Calculations on HfCuNi3Zn (R3m) with N12 yield a formation energy of -0.3 eV per atom. Calculations on Ni$_{2}$CuIn (Fm-3m) with PBEsol yield a formation energy of -0.1 eV per atom. With PBEsol, we obtain for Sc$_{2}$SbSe (P-6m2) a formation energy of -1.3 eV per atom. With RPA@r2SCAN, we obtain for cesium metaniobate (R3m) a formation energy of -2.5 eV per atom.